First-principles data

We ran PBEsol+DMFT on a neutral Zr vacancy in ZrCo4Au (space group F-43m) (24-atom cell) and found that its largest lasting moment of a d shell in the paramagnet is 0.949 μB and its largest instantaneous moment of a d shell is 1.639 μB.

When neutral V_In (site 6 of 6) in ordered In0.75Al0.25P0.875Sb0.125 (space group #160) (simulation box of 48 atoms) is calculated with DFT (r2SCAN), the mean outward shift of the defect site's first shell of neighbours is -0.170 Å and the largest shift of a host atom is 0.252 Å.

We ran PET-OMAD-S (machine-learned potential) on neutral V_Si (next to 2 Ge, 1 Si and 1 Sn) in Sn3Ge4Si5 (space group #1) (24-atom supercell, elemental reference states) and found that its formation energy is 1.66 eV.

When scheelite-type BiLiF4 is calculated with hybrid DFT (HSE06), the theoretical band gap is 6.26 eV.

When neutral V_La (17-fold site) in AgRhLa2Mg4 (space group #38) (simulation box of 32 atoms) is calculated with DFT (r2SCAN), the density of states within about 0.4 eV of the Fermi level is 0.607 states/eV per atom.

When CsMgI3 (space group P63/mmc) is calculated with DFT-PBEsol, the theoretical smallest direct gap is 3.164 eV. When it is measured, the band gap is 4.8 eV (CsNiCl3 type, approximate value).

When Sb_Se (site 4 of 7) in ordered Hf0.4Zr0.6Se1.4Te0.6 (space group #1) (1 out of 14) is calculated with r2SCAN+D3(BJ), the density of states within about 0.4 eV of the Fermi level is 0.197 states/eV per atom.

We ran DFT (r2SCAN) on V2SrO6 (010) (space group #12) (3.6 Å thick) and found that its mean distance to the nearest neighbour is 1.780 Å, its distance between the film's outermost nuclei is 2.343 Å and its shortest distance between two atoms is 1.670 Å.

When Nb3Zr2Hf2N7 (100) (space group #12) (9.9 Å thick) is calculated with HSE12+SOC, the work function is 3.00 eV.

When AgAu3 (space group #194) is calculated with DFT (r2SCAN), the density of states within about 0.2 eV of the Fermi level is 0.305 states/eV per atom.

When Sr_Ba in BaGe6 (space group #11) (1 out of 4) is calculated with DFT-PBEsol, the density of states within about 0.4 eV of the Fermi level is 0.310 states/eV per atom.

We ran optB88-vdW on a neutral Mg-on-Pd antisite in Mg3Pd (space group P63cm) (24-atom cell) and found that its density of states within about 0.4 eV of the Fermi level is 0.401 states/eV per atom.

We ran DFT (LDA) on Hg5Mn2 (100) (space group #127) (4.9 Å thick) and found that its theoretical band gap is 0.00 eV.

We ran PBEsol+D3 on Be2MgN2 (10-11) (space group #164) (6.8 Å thick) and found that its electron affinity is 1.15 eV.

When ordered Zr1.5Ti2.5AuAg (space group #44) is calculated with DFT (r2SCAN), the density of states within about 0.4 eV of the Fermi level is 0.709 states/eV per atom and the energy of mixing from Zr4AuAg and Ti4AuAg in the P4/mmm structure is 29.7 meV/atom.

When SnTe2 (space group P42/nmc) is calculated with vdW-DF3-opt2 (remark: doubtful: it relaxed to a cell whose proportions differ from the given one's by over 8%), the density of states within about 0.4 eV of the Fermi level is 0.358 states/eV per atom.

When ordered Hf0.5Zr2.5Ru2 (110) (space group #123) (9.1 Å thick) is calculated with DFT (r2SCAN), the work function is 4.12 eV.

We ran rev-vdW-DF2 on RhMoZr2 (110) (space group #225) (6.9 Å thick) and found that its work function is 4.48 eV.

When Pb_Ge (site 2 of 2) in Y2Ge (space group #157) (1 out of 9) is calculated with r2SCAN+SOC, the density of states within about 0.4 eV of the Fermi level is 1.103 states/eV per atom.

When CeCoGe3 (space group I4mm) is calculated with DFT (r2SCAN), the density of states within about 0.4 eV of the Fermi level is 1.805 states/eV per atom.

We ran hybrid DFT (HSE06) on TlKCl2 (11-20) (space group #160) (6.5 Å thick) and found that its theoretical band gap is 4.71 eV.

We ran r2SCAN+rVV10 on the (010) surface of FePt3Ni4 (space group Immm) (9.4 Å film) and found that its magnetic moment is 0.99 μB/atom.

We ran DFT-PBEsol on a neutral Al vacancy (5-fold site) in SrMgAgAl2 (space group Imm2) (25-atom cell, from the pure elements) and found that its formation energy is 1.00 eV.

We ran vdW-DF2 on neutral V_Ni (site 1 of 3) in Ni3RhGe4 (space group #6) (32-atom supercell, elemental reference states) (remark: doubtful: it includes the strain energy of another functional's geometry) and found that its formation energy is 0.40 eV.

When neutral In_Ag in InAgScY (space group #216) (simulation box of 32 atoms) is calculated with vdW-DF3-opt1, the density of states within about 0.4 eV of the Fermi level is 0.861 states/eV per atom.

We ran SevenNet-0 (machine-learned potential) on MnFe2GeN (space group #140) and found that its formation energy is -0.22 eV/atom.

When BiPd8Sr4Sb3 (space group #42) is calculated with r2SCAN+SOC (remark: doubtful: it includes the strain energy of another functional's geometry), the energy of mixing from SrPd2Bi and SrPd2Sb in the Pmmn structure is 0.283 meV/atom.

When Pb_Sn (next to 1 Ge and 3 Si) in ordered Si0.5Ge0.1875Sn0.3125 (space group #1) (1 out of 10) is calculated with PET-OMat-S (machine-learned potential), the substitution energy is 0.62 eV.

When neutral Y_Mg in Zn2AuY4Mg (space group #166) (simulation box of 32 atoms) is calculated with DFT (r2SCAN), the mean outward shift of the defect site's first shell of neighbours is 0.026 Å and the largest shift of a host atom is 0.251 Å.

When a neutral H interstitial in Au14ZnIn (space group P4/mmm) (32-atom cell) is calculated with DFT (r2SCAN), the density of states within about 0.4 eV of the Fermi level is 0.288 states/eV per atom.

We ran DFT (r2SCAN) on Au3BaSi (space group #11) and found that its lattice constant a is 4.682 Å, its lattice constant b is 9.276 Å and its lattice constant c is 5.238 Å.

We ran DFT (r2SCAN) on the (100) surface of Ta4AlSi (space group I422) (6.2 Å film) and found that its density of states within about 0.2 eV of the Fermi level is 1.104 states/eV per atom.